Calculated properties

| compound | space group | system | functional | remark | result |
|---|---|---|---|---|---|
| Rh₅Ru₄ | I4/mmm | neutral O interstitial, 27-atom host supercell, Rh-rich regime | MS2 | doubtful: it includes the strain energy of another functional's geometry | defect formation energy 1.26 eV |
| Cd2Zn3S4Se | Imm2 | - | MACE-MPA-0+D3(BJ) (machine-learned potential) | without LO-TO splitting | top optical phonon 314 cm⁻¹ |
| AlCo₃ | Fm-3m | Fe at the Co position (next to 4 Al and 4 Co), site fraction 1/24 | DFT-PBEsol | - | density of states within about 0.4 eV of the Fermi level 1.136 states/eV per atom; spin polarisation near the Fermi level -62.79 %; net spin moment of the cell 32.77 μB; largest spin moment on one atom 2.065 μB |
| In₂Sc₃Mg | - | film, in (110) orientation,, thickness of about 8 Å, with substitution of the outermost In by Ga | HSEsol | - | work function 3.83 eV |
| ordered Zr₀.₅Ti₁.₅Ru | P4/mmm | Mg at the Ti position (13-fold site), site fraction 1/12 | DFT-PBEsol | - | substitution energy 0.94 eV |
| Al₃NiPt | P3m1 | neutral vacant Al site (site 1 of 9), supercell size: 45 atoms, reference: pure elements | r2SCAN+rVV10 | - | defect formation energy 3.55 eV |
| Sb3AsSe6 | P21/m | sheet, 2 layers | r2SCAN+D3(BJ) | - | mean electron mass 0.22 electron masses |
| HfZr3 | Pmm2 | - | DFT-r2SCAN | - | density of states within about 0.4 eV of the Fermi level 0.970 states/eV per atom |
| CaPS₃ | - | Se at the P position in a sheet, site fraction 1/6 | DFT-r2SCAN | - | net spin moment of the cell 1 μB |
| Ti₂C | P-62m | - | MACE-MPA-0 (machine-learned potential) | - | energy of formation -0.36 eV per atom |
| SnSc₂MgO₆ | R3 | Zn at the Mg position, site fraction 1/4 | PET-OMat-S (machine-learned potential) | - | substitution energy 2.85 eV |
| VZnSc₂O₆ | P1 | neutral vacant Sc site (site 2 of 2), supercell size: 30 atoms, reference: pure elements | r2SCAN+D3(BJ) | doubtful: it includes the strain energy of another functional's geometry | defect formation energy 7.78 eV |
| GaRh₂Mn | Fm-3m | (110)-oriented surface, slab thickness = 10.6 Å | DFT (LDA) | - | net moment 1.03 μB per atom |
| Mo₂Ta₅ | I4/mmm | - | DFT-r2SCAN | - | volume 17.2 Å³ per atom |
| Nb₄Ta₂C₃N₃ | P-3m1 | neutral C interstitial, 48-site supercell | optB88-vdW | - | density of states within about 0.4 eV of the Fermi level 0.317 states/eV per atom |
| Zn₄IrY | F-43m | neutral vacant Zn site, 24-site supercell | DFT-r2SCAN | - | mean outward shift of the defect site's first shell of neighbours -0.097 Å; largest shift of a host atom 0.117 Å |
| ZnRh₃La₂ | R-3m | In at the Zn position, site fraction 1/4 | DFT-HSE06 | - | substitution energy -0.06 eV |
| ZnSiPAs | I2₁2₁2₁ | Ge at the P position, site fraction 1/8 | DFT-r2SCAN | - | substitution energy 1.72 eV |
| Ga₄N₃P | R3m | - | OFR2 | - | density of states within about 0.4 eV of the Fermi level 0.055 states/eV per atom |
| Al₄NP₃ | R3m | (11-20)-oriented surface, slab thickness = 9.2 Å | BEEF-vdW | - | electron affinity 4.51 eV |
| TaGdO₄ | P2/c | - | DFT-r2SCAN | - | energy of formation -3.54 eV per atom |
| Sc3Ir2Sn | P4/mmm | - | HISS+SOC | - | theoretical band gap 0.00 eV |
| MoTaS₃Se | R3m | - | r2SCAN+D3(BJ) | - | lattice constant a 3.282 Å; lattice constant c 36.85 Å |
| Y2RuNi3Ga4 | P-4m2 | - | mBEEF | - | density of states within about 0.4 eV of the Fermi level 0.540 states/eV per atom |
| ZnRuSrP | P4/nmm | - | PET-OMat-S (machine-learned potential) | without LO-TO splitting | top optical phonon 359 cm⁻¹ |
| Zr₂HfS₃Se₃ | R3 | 2D sheet, layer number N = 1 | HSE06+D3 | - | theoretical band gap 1.49 eV |
| SnCs₂Cl₂At₂ | I4/mmm | F at the Cl position, site fraction 1/10 | DFT-r2SCAN | - | substitution energy -1.34 eV |
| Pb₅HfO₈ | P1 | intermediate pair | DFT-HSE06 | doubtful: the cells may differ in a second way, such as a distortion that only some of them made, so their differences needn't come from the stated change | theoretical widest gap near the Fermi level 2.365 eV; theoretical gap between filled and empty levels 2.365 eV |
| La₃CSb | Pm-3m | Sr at the La position, site fraction 1/24 | DFT-r2SCAN | - | lattice constant a 5.191 Å; mean distance from the doped site to its 2 nearest neighbours 2.684 Å; change in volume per atom 0.272 % |
| AlAu₆La₂ | P-3m1 | - | WC | - | density of states within about 0.2 eV of the Fermi level 0.441 states/eV per atom |
| Zn₃SSe₂ | Cm | Sb at the Se position (site 1 of 4), site fraction 1/12 | r2SCAN+D3(BJ)-ATM | - | substitution energy 2.94 eV |
| ordered In₀.₇₅Al₀.₂₅As₀.₅Sb₀.₅ | P3m1 | (11-20)-oriented surface, slab thickness = 10.9 Å | PET-MAD-S 1.6 (machine-learned potential) | - | surface energy 0.39 J/m² |